Simulation summary

## OH-terminated α-cristobalite SiO2(101) with 4.9 OH nm⁻² as single silanols, reaction O-GaMe2* + glycol → O-GaMe(OCH2CH2OH)* + CH4 (co-reactant's ligand exchange; following O-H* + GaMe3 → O-GaMe2* + CH4; the grafted Ga is bonded to one O and one OH of the surface), 1.63 nm² surface cell
r²SCAN+rVV10 results
highest occupied level of the slab relative to the vacuum level after the reaction and removal of any gaseous product: -6.62 eV
lowest unoccupied orbital energy of the slab on the vacuum scale after the step, once any gaseous product has left: -1.43 eV
post-step minus pre-step surface dipole moment per cell (outward positive, any released gas excluded): 0.66 e Å